DFT results

| Compound | System | Method | Remark | Result |
|---|---|---|---|---|
| a free-standing (100) film of 6 cation layers cut from polar orthorhombic (Pca21) HfO2 | polar axis c, with 1 NH3 taken up on each face per 25 Å² cell | HSE06 on r²SCAN+rVV10 geometries | not checked against measurements; sensitive to the arrangement of H | magnitude of the vacuum-level step across the film 1.23 eV; ionisation energy change ΔIE from the bare film (bulk band-edge reference, two-face average) -1.94 eV |
| a free-standing (112) film of 8 cation layers cut from tetragonal (P42/nmc) ZrO2 | indexed on a 3.6 × 3.6 × 5.2 Å cell, with 5 H2O taken up on each face per 37 Å² cell | LDA on r²SCAN+rVV10 geometries | not checked against measurements; it may have no barrier to the lower form; some molecules are loosely bound and turn easily; sensitive to the arrangement of H; only metastable | magnitude of the vacuum-level step across the film 0.01 eV |